HSE06 ΔSCF on r2SCAN+rVV10 geometries run on adsorbate-free Ge(100) with buckled Ge-Ge dimers in a p(2×2) arrangement, surface Ge atom (bonded to 3 Ge, and to C of the adsorbate; 0.4 Å below the adsorbate-free surface's top heavy atom) beside intact adsorbed hexafluorobutadiene, coverage 0.78 per nm² (remark: its lab check passed, but had no case like this; a 3p hole stands in for the 3d one) finished: Ge 3d5/2 binding energy (referenced to the vacuum level of the adsorbate-free surface, calibrated to one measured line) = 33.56 eV, ΔE_B(Ge 3d5/2) relative to the substrate line = -0.26 eV
HSE06 ΔSCF on r2SCAN+rVV10 geometries run on clean Si0.5Ge0.5(100)-p(2×2) with buckled dimers, surface Ge atom (bonded to Si and 2 Ge, and to Hf of the adsorbate; 0.2 Å below the adsorbate-free surface's top heavy atom) beside intact adsorbed HfCp(NMe2)3, coverage 0.82 per nm² (remark: its lab check passed, but had no case like this; one random arrangement of the alloy; partly dissociated, with a bond stretched by over 18%; a 3p hole stands in for the 3d one; at best metastable, as a reacted form is lower) finished: Ge 3d5/2 binding energy (referenced to the vacuum level of the adsorbate-free surface, calibrated to one measured line) = 33.59 eV, ΔE_B(Ge 3d5/2) relative to the substrate line = -0.35 eV
RPBE ΔSCF on r2SCAN+rVV10 geometries run on (2×2)-O/Ru(0001) (0.25 ML, hcp hollow), Ge atom (bonded to 4 Cl) of intact adsorbed GeCl4, coverage 0.99 per nm² (remark: its lab check passed, but had no case like this; a 3p hole stands in for the 3d one; at best metastable, as a reacted form is lower) finished: Ge 3d5/2 core-level binding energy relative to E_F (calibrated against one experimental peak) = 31.29 eV